Zr$_{2}$TiN$_{4}$ [No. 38] by r2SCAN meta-GGA -> total magnetic moment per atom 0.00 μB per atom
δ-FeAl$_{3}$Si$_{2}$(100) surface [No. 60], no spin by r2SCAN meta-GGA -> specific surface energy 1.42 J/m2
Si2O3NH [I212121] by r²SCAN+rVV10 -> formation energy per atom -2.22 eV/atom
Pb$_{4}$ZrTi$_{3}$O$_{12}$ (PZT 25/75) [No. 107] by HSE06 hybrid DFT -> theoretical electronic band gap 3.27 eV